First-principles data

## L12 Fe3Pd (Pm-3m)
AM05 results
calculated band gap: 0.00 eV

## Cd3HgSeS3 (Pm)
PET-MAD-S 1.6+D3(BJ) (machine-learned potential) results
E_f: -0.68 eV/atom

## trigonal Ge2Sn (P-3m1)
r²SCAN results
remark: doubtful: it includes the strain energy of another functional's geometry
E_f: 0.05 eV/atom

## AlN, slab cut parallel to the (110) plane, about 11 Å thick, with Ga for the outermost Al
PW91 results
EA: 3.57 eV

## tetragonal BLaNNi (P4/nmm), (100) face, 5.6 Å film
r²SCAN results
remark: doubtful: it includes the strain energy of another functional's geometry
surface energy σ: 1.70 J/m²

## monoclinic Ge2Sb4SeTe7 (Cm), atomically thin sheet, 2 layers
LDA results
remark: doubtful
work function φ: 5.22 eV

## SnPtS2Se2 (Pm), sheet, 1 layer
PBE results
electron effective mass: 0.50 m_e

## rhombohedral GaInO3 (R-3), (0001) face, 14.1 Å film
PBEsol results
EA: 4.46 eV

## orthorhombic NiTh (Pnma), (100) face, 13.9 Å film
PBEsol results
surface energy σ: 1.65 J/m²

## rocksalt MgS, (001) face, 10.4 Å film
r2SCAN+rVV10 results
valence band maximum below the vacuum level: 5.88 eV

## rhombohedral LiNaNbO6Ta (R3)
LDA results
calculated band gap: 3.03 eV

## tetragonal BaO2, substitutional sodium impurity at the barium site, 1 in 8
PBE0 results
calculated largest energy gap near the Fermi level: 4.054 eV
calculated gap between the highest occupied and lowest unoccupied levels: 0.000 eV